First-principles data

amorphous Ta2O5 with 4.7 OH/nm², reaction O-H* + O-Ti(OiPr)3* → (O)2Ti(OiPr)2* + iPrOH (later ligand exchange; following O-H* + Ti(OiPr)4 → O-Ti(OiPr)3* + iPrOH; the grafted Ti is bonded to two O and one OH of the surface), 1.27 nm² slab cell
functional: RPBE//r²SCAN+rVV10
remark: r2SCAN+rVV10 missed its lab check on barriers; one patch of a glass that a learned potential made
activation barrier relative to the start of the reaction pathway: 0.28 eV
barrier for the back reaction of the adsorbed products: 0.20 eV

H-precovered InN(0001), reaction site excepted, reaction SiH2(g) + NH2* → NH(SiH3)* (insertion in a surface bond) at a surface In atom, fractional H surface coverage 0.75, In-H at a neighbouring site, slab supercell with 1.30 nm² surface area per side
functional: RPBE//r²SCAN+rVV10
remark: not checked against measurements; a higher saddle may lie on the way; the surface rearranged as it relaxed
barrier height referenced to the adsorbed state: 3.15 eV
reverse barrier: 2.42 eV

monoclinic ZrO2(-111) hydroxylated with 2.3 terminal and 2.3 bridging OH plus 2.3 H2O per nm², etch step HF(g) → F (on 1 Zr) + H (on 1 O) (HF splitting its H-F bond, starting over Zr and O), periodic slab with a lateral area of 1.33 nm²
functional: rev-vdW-DF2//r²SCAN+rVV10
remark: not checked against measurements
E_act (adsorbed reactants → TS): 0.06 eV
barrier height relative to the separated reactants: -0.66 eV
reverse barrier: 0.72 eV

hydroxylated monoclinic HfO2(-111) surface bearing 2.3 terminal OH and 2.3 bridging OH per nm², reaction O-H* + SiH2Me2 → O-SiHMe2* + H2 (first ligand exchange), periodic cell with a 1.31 nm² cross section
functional: RPBE//r²SCAN+rVV10
remark: r2SCAN+rVV10 missed its lab check on barriers; a higher saddle may lie on the way; other bonds change too
E_act (adsorbed reactants → TS): 1.17 eV
ETS relative to the separated reactants: 1.38 eV
transition-state energy relative to the adsorbed products: 0.84 eV
overall activation energy (maximum energy increase from any state to any later state, including desorption): 1.38 eV

(2×1)-reconstructed Si(100) surface with each dimer atom capped by a single H, etch step (*Si)2(*SiH)Si• + SF4(g) → (*Si)2(*SiH)SiF + SF3(g) (the dangling bond taking F from SF4), periodic slab with a lateral area of 1.18 nm²
functional: r²SCAN+rVV10
remark: this method missed its lab check on barriers; semilocal DFT tends to lower or remove radicals' barriers
E_act (adsorbed reactants → TS): 0.48 eV
barrier height relative to the separated reactants: -0.15 eV
transition-state energy relative to the adsorbed products: 1.82 eV

β-Si3N4(0001) with NH2 at 6.0 × 10¹⁴ cm⁻² and NH at 6.0 × 10¹⁴ cm⁻², reaction N-H* + SiH3(NEt2) → N-SiH3* + HNEt2 (first ligand exchange), periodic cell with a 1.50 nm² cross section
functional: rev-vdW-DF2//r²SCAN+rVV10
remark: r2SCAN+rVV10 missed its lab check on barriers
E_act (adsorbed reactants → TS): 1.20 eV
ETS relative to the separated reactants: 0.71 eV
transition-state energy relative to the adsorbed products: 1.31 eV
overall activation energy (maximum energy increase from any state to any later state, including desorption): 1.20 eV

clean InAs (110) facet, reaction As(CH3)3(g) → As(CH3)2* + CH3* (dissociative adsorption; As(CH3)2 goes to the As atom and CH3 to the In atom) at two bonded surface atoms (bare In and bare As), 1.57 nm² slab cell
functional: RPBE//r²SCAN+rVV10
remark: r2SCAN+rVV10 missed its lab check on barriers; a lower path may exist
barrier height referenced to the adsorbed state: 2.34 eV
transition state energy with respect to the isolated reactants: 2.17 eV
reverse barrier: 2.03 eV

α-cristobalite SiO2(101) with 4.9 F per nm², ligand transfer F* + B(OCH3)3 → OCH3* + BF(OCH3)2, which hands OCH3 to a top Si atom (originally bonded to 3 O and 1 F), 1.63 nm² cell
functional: rev-vdW-DF2//r²SCAN+rVV10
remark: r2SCAN+rVV10 missed its lab check on barriers
E(TS) − E(adsorbed state): 0.83 eV
TS energy relative to separated reactants: 0.52 eV
ETS − E_products(ads): 0.75 eV
overall energy barrier, desorption included (largest energy rise from any state to any later state): 0.83 eV

H-covered Si0.5Ge0.5(100) surface (2×1, 1 H on each dimer atom), etch step (*Ge)(*Si)GeF2 + HF(g) + H2O(g) → (*Si)GeF3 + *GeH + H2O(g) (HF breaking the Ge-Ge back bond, with H2O as the proton's relay; once the site has reacted with 1 HF), reacting Ge with initial Ge–F 1.75, 1.77 Å, Ge–Si 2.39 Å and Ge–Ge 2.42 Å, 2.42 Å bond cleaved, 1.22 nm² supercell
functional: HSE06-D3(BJ)//r²SCAN+rVV10 with a ωB97M-V cluster correction
remark: r2SCAN+rVV10 missed its lab check on barriers; one random arrangement of the alloy
E_act (adsorbed reactants → TS): 1.97 eV
barrier height relative to the separated reactants: 1.08 eV
transition-state energy relative to the adsorbed products: 1.44 eV

zinc-blende ZnS(110) with 1 ML of H2S (one per surface Zn), one third dissociated to SH + H, reaction S-H* + ZnEt2 → S-ZnEt* + C2H6 (first ligand exchange), 1.22 nm² slab cell
functional: r²SCAN+rVV10
remark: this method missed its lab check on barriers; the reference surface relaxed to a lower form
barrier height referenced to the adsorbed state: 0.26 eV
transition state energy with respect to the isolated reactants: -0.47 eV
barrier for the back reaction of the adsorbed products: 2.00 eV
overall activation energy, largest rise from any state to a later one, with desorption included: 0.26 eV

2×2 adatom structure of clean Ge(111), reaction AlCl3(g) → AlCl2* + Cl* (dissociative adsorption; AlCl2 goes to the Ge rest atom and Cl to the Ge adatom) at an adatom and the nearest rest atom (bare Ge and bare Ge), 1.66 nm² slab cell
functional: HSE06-D3(BJ)//r²SCAN+rVV10
remark: r2SCAN+rVV10 missed its lab check on barriers; the saddle may be that of another motion
barrier height referenced to the adsorbed state: 0.80 eV
transition state energy with respect to the isolated reactants: -1.06 eV
reverse barrier: 0.01 eV

(110) ZnF2, ligand transfer F* + Si(CH3)3(NMe2) → NMe2* + SiF(CH3)3, which hands NMe2 to a top Zn atom (originally bonded to 5 F), lateral cell area of 1.65 nm²
functional: HSE06-D3(BJ)//r²SCAN+rVV10
remark: r2SCAN+rVV10 missed its lab check on barriers; a lower path may exist
E(TS) − E(adsorbed state): 1.46 eV
TS energy relative to separated reactants: 0.00 eV
ETS − E_products(ads): 0.36 eV
overall energy barrier, desorption included (largest energy rise from any state to any later state): 1.62 eV